| Crystal | Space group | Case | Functional | Remark | E<sub>f</sub> [eV] |
|---|---|---|---|---|---|
| Pd<sub>4</sub>Sr<sub>2</sub>P<sub>3</sub>Sb | P-4m2 | neutral Pd vacancy (VPd) (site 3 of 3), 30-atom supercell, elemental reference states | DFT-r2SCAN | - | 0.79 |
| AlCu<sub>2</sub>Ta | P4mm | neutral Al vacancy (VAl), 32-atom supercell, elemental reference states | DFT-HSE06 | doubtful: it includes the strain energy of another functional's geometry | 2.85 |
| Zr6Sn2O | P4/mnc | neutral Sn-on-Zr antisite (14-fold site), 36-atom cell, from the pure elements | BEEF-vdW | doubtful: it includes the strain energy of another functional's geometry | 1.08 |
| MgLi<sub>2</sub>GeS<sub>4</sub> | I-4 | neutral S-on-Ge antisite defect (SGe), 32-atom supercell, elemental reference states | MACE-MPA-0 (machine-learned potential) | - | 3.65 |
| Zn<sub>2</sub>MnBa<sub>2</sub>As<sub>2</sub>O<sub>2</sub> | I4/mmm | neutral As vacancy (VAs), 36-atom supercell, elemental reference states | DFT-r2SCAN | - | 2.78 |
| Zn<sub>2</sub>SnCdO<sub>4</sub> | Pm | neutral Cd-on-Zn antisite defect (CdZn) (site 2 of 2), 32-atom supercell, elemental reference states | vdW-DF-cx | doubtful: a label or description may not fit the structure that was computed | 1.07 |
| Cu3ZnAl2 | Imma | neutral Al-on-Zn antisite, 24-atom cell, from the pure elements | DFT-PBEsol | - | 0.07 |
| Ca2Rh4InGa3 | P-4m2 | neutral Rh-on-Ga antisite (5-fold site), 30-atom cell, from the pure elements | DFT-PBEsol | doubtful | 2.44 |
| Ge<sub>7</sub>Si<sub>4</sub>C | Cm | neutral Si vacancy (VSi) (site 3 of 4), 36-atom supercell, elemental reference states | DFT (LDA) | doubtful: it includes the strain energy of another functional's geometry | 2.20 |
| Ce2Fe12Co5 | R-3m | neutral Co vacancy (13-fold site), 38-atom cell, from the pure elements | MACE-MPA-0 (machine-learned potential) | - | 1.88 |
| W4MoSi10 | Immm | neutral Mo-on-W antisite (site 1 of 2), 30-atom cell, from the pure elements | DFT-r2SCAN | - | -0.48 |
| Ag<sub>4</sub>Br<sub>3</sub>I | I-42m | neutral Br-on-I antisite defect (BrI), 32-atom supercell, elemental reference states | DFT-PBEsol | - | -0.04 |
| Ba8Pt5 | Amm2 | neutral Ba vacancy (9-fold site), 26-atom cell, Pt-rich | DFT-PBEsol | - | 0.68 |
| AuPt<sub>2</sub>Mg<sub>3</sub> | P4/mmm | neutral Au vacancy (VAu), 54-atom supercell, elemental reference states | DFT-PBEsol | doubtful | 1.11 |
| Pt<sub>3</sub>B | P222<sub>1</sub> | neutral H interstitial (H<sub>i</sub>), supercell of 32 atoms, under platinum-rich conditions | PET-OMAD-S (machine-learned potential) | - | -0.01 |
| FeYGe<sub>2</sub> | R-3m | neutral Y vacancy (VY), 32-atom supercell, elemental reference states | optB86b-vdW | not the ground state; doubtful: it includes the strain energy of another functional's geometry | 3.66 |